Calculated properties

At the r²SCAN+D3(BJ)-ATM level, Ag2ZnSnS4 [I-4] shows a volume per atom of 23 Å3/atom. According to LAK, In7Sb5As2 [R3m] (remark: doubtful: it includes the strain energy of another functional's geometry) has a formation energy of -0.3 eV atom⁻¹. At the r²SCAN+rVV10 level, Cd2Zn2S3Se [P3m1] shows a lowest zone-centre optic mode frequency (negative when imaginary) of 19.24 cm⁻¹. According to MACE-MPA-0 (machine-learned potential), MgK2C2O6 [R-3m] has a volume per atom of 13 Å3/atom.